1. Mn2AlB2 MAB phase (Cmmm), Sn substituting for Al, 1 in 5: LDA density of states within about 0.4 eV of the Fermi energy 0.630 states/eV per atom, spin polarisation of the electronic states near the Fermi level 14.21 %, total magnetic moment per cell 5.028 Bohr magnetons, highest spin magnetic moment among all atomic sites 0.578 Bohr magnetons
2. HfAs (R3m), neutral point defect Hf(i), cell size N_atoms = 28: optB88-vdW density of states within about 0.4 eV of the Fermi energy 0.429 states/eV per atom
3. Ti2NbAl3 (P-3m1): mBEEF density of states within about 0.4 eV of the Fermi energy 0.640 states/eV per atom
4. Ir3Co4 (R3m), point defect Ru(Co) (site 3 of 4), Ru doping level: 6.25%: MVS density of states within about 0.4 eV of the Fermi energy 0.988 states/eV per atom, spin polarisation of the electronic states near the Fermi level -43.16 %, total magnetic moment per cell 33.06 Bohr magnetons, highest spin magnetic moment among all atomic sites 2.022 Bohr magnetons
5. CeNiAl3Si (Cm): HSE06 (remark: doubtful: the average over energy may be far from the value at the Fermi level itself, and can even change the other way) density of states within about 0.4 eV of the Fermi energy 0.551 states/eV per atom
6. Ti6CoGa2 (P-62m), neutral point defect Va(Ti) (13-fold site), cell size N_atoms = 27: HSE06 density of states within about 0.4 eV of the Fermi energy 0.651 states/eV per atom
7. orthorhombic perovskite CaVO3: r²SCAN+D3(BJ) density of states within about 0.4 eV of the Fermi energy 0.399 states/eV per atom
8. NaLiFe2P2 (P4mm), Se substituting for P (site 2 of 2), 1 in 8: HSE06 (remark: doubtful: the cells may be in different spin or electronic states, so their differences needn't come from the stated change) density of states within about 0.4 eV of the Fermi energy 0.171 states/eV per atom
9. CoPtNi2Al2 (P4mm): HISS density of states within about 0.4 eV of the Fermi energy 0.281 states/eV per atom, spin polarisation of the electronic states near the Fermi level -1.35 %, highest spin magnetic moment among all atomic sites 1.940 Bohr magnetons
10. TiW6 (R-3m), neutral point defect Va(Ti), cell size N_atoms = 28: r2SCAN density of states within about 0.4 eV of the Fermi energy 0.535 states/eV per atom
11. Nb13W3 (Amm2), neutral point defect Va(Nb) (site 6 of 7), cell size N_atoms = 32: HSE06 density of states within about 0.4 eV of the Fermi energy 0.917 states/eV per atom
12. MoRu2Si (P4/mmm), neutral point defect Mo(Si), cell size N_atoms = 32: r²SCAN+SOC density of states within about 0.4 eV of the Fermi energy 0.542 states/eV per atom